Simulation summary

DFT (r2SCAN) run on Pd8Au2P (Immm, no. 71) finished: reflectivity (450 nm) = 53 %, reflectivity (550 nm) = 59 %, reflectivity (633 nm) = 64 %, reflectivity (650 nm) = 65 %
DFT (r2SCAN) run on Zr5In3S (P6_3/mcm, no. 193) finished: interband part of Im ε(ω) at a photon energy of 0.5 eV = 54, interband part of Im ε(ω) at a photon energy of 0.75 eV = 31, interband part of Im ε(ω) at a photon energy of 1 eV = 24, interband part of Im ε(ω) at a photon energy of 1.25 eV = 26, interband part of Im ε(ω) at a photon energy of 1.5 eV = 27, interband part of Im ε(ω) at a photon energy of 2 eV = 18
r2SCAN+rVV10 run on NiPt5Se12 (C2/m) finished: Ni-site Vzz = 0.81 ×10²¹ V/m², asymmetry parameter η of the Ni EFG tensor = 0.11, magnitude of CQ(Ni) = 3.17 MHz, max. NQR freq. (Ni) = 1.59 MHz
r2SCAN+rVV10 run on C13H15F5OZn (P-1) finished: Zn-site Vzz = 17.8 ×10²¹ V/m², asymmetry parameter η of the Zn EFG tensor = 0.85, magnitude of CQ(Zn) = 52.6 MHz, max. NQR freq. (Zn) = 14.2 MHz, O-site Vzz = 13.8 ×10²¹ V/m², asymmetry parameter η of the O EFG tensor = 0.66
DFT (r2SCAN) run on CaLu2S4 (Pnma, no. 62) finished: C11 = 117 GPa, C12 = 40.6 GPa, C13 = 51.7 GPa, C22 = 154 GPa, C23 = 33.9 GPa, C33 = 116 GPa
hybrid DFT (HSE06) run on Sr3MgIrO6 (R-3c, no. 167) finished: maximum magnitude of the atomic-sphere moment μ(Ir) = 0.51 μB
DFT (r2SCAN) run on La2AgAl7 (P-4m2, no. 115) finished: C_abs/V of a small sphere in water (400–700 nm) = 12 μm²/μm³, C_abs/V of a small sphere in water (700–1350 nm) = 3.8 μm²/μm³
r2SCAN+SOC run on Ba4P2O (I4/mmm, no. 139) finished: SOC-induced valence-band spin splitting = 0.00 meV, valence-band spin-splitting coefficient α = 0.00 eV Å, conduction-band spin splitting = 0.00 meV, spin-splitting coefficient α for conduction electrons = 0.00 eV Å
DFT (r2SCAN) run on SnVSe2 (P63/mmc) finished: 5s orbital population per Sn atom (occupied states) = 1.7, occupied Sn 5s band centre relative to EF = -6.56 eV, 5p orbital population per Sn atom (occupied states) = 2.1, occupied Sn 5p band centre relative to EF = -3.22 eV, 3d orbital population per V atom (occupied states) = 3.9, occupied V 3d band centre relative to EF = -2.11 eV
r2SCAN+rVV10 run on aluminum monoselenide (AlSe) (R3m, no. 160) finished: volume per atom = 25 Å³ per atom
DFT (r2SCAN) run on Ba4ONF2 (P2/m, no. 10) finished: resistivity–mean free path product along the worst axis = 27.5 ×10⁻¹⁶ Ω m²
r2SCAN+rVV10 run on RbBa4P3O (I4/mcm, no. 140) finished: shear elastic modulus = 20.0 GPa, Young's modulus = 50.3 GPa, Poisson's coefficient ν = 0.26, mass density = 4.63 g/cm³, bulk modulus (K) = 34.5 GPa, universal anisotropy index (5G_V/GR + KV/KR − 6) = 0.24
DFT (r2SCAN) run on Ba4HfO6 (R-3c, no. 167) finished: C11 = 130 GPa, C12 = 59.9 GPa, C13 = 46.8 GPa, C33 = 196 GPa, C44 = 34.4 GPa, C14 = 0.9 GPa
DFT (r2SCAN) run on Mg8In2Sb (C2/m) finished: C46 = -1.3 GPa
r2SCAN+U+rVV10 shifted to the HSE06 gap run on FrNiBr3 (P63/mmc) finished: long-wavelength limit of the optical refractive index n∞ = 1.90, electronic contribution to the dielectric constant = 3.61, RI at 589 nm = 1.95, birefringence in the long-wavelength limit = 0.030, Δn at 589 nm = 0.035, Vd = 24
DFT (r2SCAN) run on Y2Au4In3 (P-3m1, no. 164) finished: Y-site Vzz = 1.17 ×10²¹ V/m², asymmetry parameter η of the Y EFG tensor = 0.00
DFT (r2SCAN) run on Rb2TbHoO4 (P2/m, no. 10) finished: electron band mass = 0.61 m_e
DFT (r2SCAN) run on La5Sc4Sn4 (I4/m) finished: nearest-neighbour bond length d(Sc–Sn) = 3.01 Å, nearest-neighbour bond length d(La–Sn) = 3.38 Å
DFT (r2SCAN) run on La2NiCu5 (Cmcm) finished: nearest-neighbour Cu–Cu distance = 2.38 Å, nearest-neighbour bond length d(Ni–Cu) = 2.51 Å, nearest-neighbour bond length d(La–Cu) = 2.94 Å, nearest-neighbour bond length d(La–Ni) = 2.94 Å
DFT (r2SCAN) run on Mg8Ir2Pd (Immm, no. 71) finished: width of the photon-energy range with hyperbolic dispersion = 0.00 eV, average interband ε₂ between 800 and 2500 nm = 36
DFT (r2SCAN) run on HgAuO2 (P-1, no. 2) finished: 5d orbital population per Hg atom (occupied states) = 9.8, occupied Hg 5d band centre relative to the VBM = -5.89 eV, 5d orbital population per Au atom (occupied states) = 9.1, occupied Au 5d band centre relative to the VBM = -3.43 eV, 2p orbital population per O atom (occupied states) = 5.0, occupied O 2p band centre relative to the VBM = -3.61 eV
DFT (r2SCAN) run on FrSrAsO4 (P21/m) finished: nearest-neighbour bond length d(As–O) = 1.69 Å, nearest-neighbour bond length d(Sr–O) = 2.51 Å, nearest-neighbour bond length d(Fr–O) = 3.12 Å
DFT (r2SCAN) run on Ti2Mn3Ru (P6_3/mmc, no. 194) finished: density of states at the Fermi level = 0.52 per eV per atom
DFT (r2SCAN) run on ZrNbAg (P4/nmm, no. 129) finished: resistivity–mean free path product along the worst axis = 16.2 ×10⁻¹⁶ Ω m²